Calculations on the initial uptake of dichlorobis(cyclopentadienyl)hafnium with no inhibitor on disordered RuO2 layer on Ru(0001), with 3.8 OH per nm² (a model of ruthenium's native oxide) versus amorphous SiO2 with 4.1 OH per nm² (precursor at 10 Pa) with transition-state theory on rev-vdW-DF2//r²SCAN+rVV10 (no better than guessing on published processes) (remark: this method missed its lab check on sticking probabilities; first steps on ideal surfaces, not a film's selectivity; one patch of a glass that a learned potential made; the reference surface relaxed to a lower form; the slab has a lower form; this approach missed its lab check on selectivity; uptake on SiO2 may be too low) yield a log10 of the uptake rate on oxidised Ru over that on SiO2 (150 °C) of 3.8, a log10 of the uptake rate on oxidised Ru over that on SiO2 (250 °C) of 4.2 and a log10 of the uptake rate on oxidised Ru over that on SiO2 (350 °C) of 4.1.